When the (010) surface of Fr2Tl3I5 [C2/m] (5.1 Å film) is calculated with r2SCAN+D3(BJ)-ATM, the surface energy is 0.15 J/m².
When the L21 TaCo2Ga (110) surface (6.2 Å film) is calculated with PET-OMat-S (machine-learned potential), the surface energy is 1.93 J/m².
When the Pt5Pd3 (110) surface [P4/mmm, tetragonal] (9.8 Å film) is calculated with MACE-MPA-0 (machine-learned potential), the surface energy is 1.95 J/m².
We ran HSEsol on the LaHfRh2 (110) surface [P4/mmm, tetragonal] (6.9 Å film) (remark: doubtful: it includes the strain energy of another functional's geometry) and found that its surface energy is 1.31 J/m².
When the CdVO3 (100) surface [Pnma, orthorhombic] (21.4 Å film) is calculated with r2SCAN+D3(BJ), the surface energy is 0.97 J/m².
When the (110) surface of TiSnS4 [Imma] (5.0 Å film) is calculated with DFT-r2SCAN, the surface energy is 0.35 J/m².
We ran DFT-r2SCAN on the Sc4Co2Cu (0001) surface [R-3m, rhombohedral] (14.1 Å film) and found that its surface energy is 1.12 J/m².
We ran DFT-PBEsol on the (100) surface of ZrNiGe [Pnma] (13.0 Å film) and found that its surface energy is 2.39 J/m².
When the CaMnFeSi2 (100) surface [I-4m2, tetragonal] (5.8 Å film) is calculated with BLYP (remark: doubtful: it includes the strain energy of another functional's geometry), the surface energy is 1.34 J/m².
When the fcc iridium (311) surface [Fm-3m, cubic] (13.9 Å film) is calculated with DFT-PBEsol, the surface energy is 3.37 J/m².
We ran DFT (LDA) on the IrCu (100) surface [C2/m, monoclinic] (17.1 Å film) (remark: doubtful: it includes the strain energy of another functional's geometry) and found that its surface energy is 2.64 J/m².
We ran PET-MAD-S 1.6 (machine-learned potential) on the La2IrPd (010) surface [Amm2, orthorhombic] (5.9 Å film) and found that its surface energy is 1.21 J/m².
When the Sc5SbSe4 (010) surface [Immm, orthorhombic] (9.7 Å film) is calculated with DFT (LDA) (remark: doubtful: it includes the strain energy of another functional's geometry), the surface energy is 1.08 J/m².
We ran DFT-PBEsol on the (100) surface of MoCo3 [Pmmn] (4.0 Å film) and found that its surface energy is 2.86 J/m².
When the Sc2InS (11-20) surface [R3m, rhombohedral] (5.3 Å film) is calculated with vdW-DF3-opt2, the surface energy is 1.23 J/m².
When the NbMoSi (001) surface [Pnma, orthorhombic] (4.0 Å film) is calculated with PET-MAD-S 1.6 (machine-learned potential), the surface energy is 2.62 J/m².
We ran DFT-PBEsol on the Sc6CN2 (100) surface [C2/m, monoclinic] (20.6 Å film) and found that its surface energy is 1.31 J/m².
We ran PET-OMat-S (machine-learned potential) on the SrAl2Te4 (100) surface [P4/nbm, tetragonal] (12.3 Å film) and found that its surface energy is 0.13 J/m².
We ran DFT-HSE06 on the Nb2W2Mo3 (100) surface [C2/m, monoclinic] (9.9 Å film) (remark: doubtful: it includes the strain energy of another functional's geometry) and found that its surface energy is 3.45 J/m².
We ran DFT-r2SCAN on the (11-20) surface of La2Y3 [R-3m] (7.2 Å film) and found that its surface energy is 1.01 J/m².
When the B19 NbPt (100) surface (6.9 Å film) is calculated with DFT-HSE06 (remark: doubtful: it includes the strain energy of another functional's geometry), the surface energy is 2.42 J/m².
When the Co3Pt4Ni2 (001) surface [C2/m, monoclinic] (15.0 Å film) is calculated with DFT-HSE06 (remark: doubtful: it includes the strain energy of another functional's geometry), the surface energy is 1.78 J/m².
When the Sc3TaNb2C6 (010) surface [C2/m, monoclinic] (4.8 Å film) is calculated with PET-MAD-S 1.6 (machine-learned potential), the surface energy is 3.29 J/m².
We ran HSEsol on the (001) surface of La4Ag2O [I4/mmm] (15.1 Å film) (remark: doubtful: it includes the strain energy of another functional's geometry) and found that its surface energy is 0.73 J/m².
We ran DFT-HSE06 on the Pd2Ni2Zn3 (10-11) surface [R-3m, rhombohedral] (3.5 Å film) (remark: doubtful: it includes the strain energy of another functional's geometry) and found that its surface energy is 1.47 J/m².
We ran optB88-vdW on the La2GeS5 (100) surface [Pbam, orthorhombic] (3.9 Å film) (remark: doubtful: it includes the strain energy of another functional's geometry) and found that its surface energy is 0.79 J/m².
We ran optB88-vdW on the KAuBr3 (100) surface [C2/m, monoclinic] (21.5 Å film) (remark: doubtful: it includes the strain energy of another functional's geometry) and found that its surface energy is 0.29 J/m².
When the (110) surface of Ag2GeSiS4 [Pmn21] (10.3 Å film) is calculated with DFT-PBEsol, the surface energy is 0.18 J/m².
When the NaNpCO5 (100) surface [Pmn2_1, orthorhombic] (7.3 Å film) is calculated with PET-OMat-S (machine-learned potential), the surface energy is 0.85 J/m².
When the FeCo4Pt (10-10) surface [P6/mmm, hexagonal] (10.4 Å film) is calculated with EAM (force field), the surface energy is 2.30 J/m².
When the LaRh2P2 (100) surface [P4/nmm, tetragonal] (10.4 Å film) is calculated with SevenNet-l3i5 (machine-learned potential), the surface energy is 0.96 J/m².
When the (110) surface of Fr2TeS2 [Cmc21] (6.4 Å film) is calculated with DFT-HSE06, the surface energy is 0.12 J/m².